DFT results

At the r²SCAN+rVV10 level, RhH3 (P-3m1) shows a ΔHf of 0.09 eV per atom.
According to r²SCAN+rVV10, the (111) surface of AgIn (Pm-3m) (remark: perhaps lowered by a distortion) has a specific surface energy of 0.57 J m-2.